* NV⁻ center in diamond with 6.48% ¹³C under (0, 0, +1)% strain: our DFT code (PBE, 216 sites) and PyCCE isotropic hyperfine coupling of ¹³C at C1 119 MHz, nuclear-spin memory qubits per defect center 2.29, T_2* 0.294 µs
* NV⁻ centre (side: Sn, back: Sn) in (+1.2, +0.6, 0)%-strained β-SiC with isotope fractions f(¹³C) = 4.9% and f(²⁹Si) = 1%: VASP (HSE06) and PyCCE isotropic hyperfine coupling of ¹³C at C1 121 MHz, nuclear-spin memory qubits per defect center 0.607, T_2* 1.33 µs
* ClV⁺ in 3C-SiC with back Sn+Sn+Sn at (+2, −2, +1)% strain, 3.32% ¹³C and 0.5% ²⁹Si: VASP (PBE) and PyCCE isotropic hyperfine coupling of ¹³C at C1 43.6 MHz, nuclear-spin memory qubits per defect center 0.418, T_2* 1.71 µs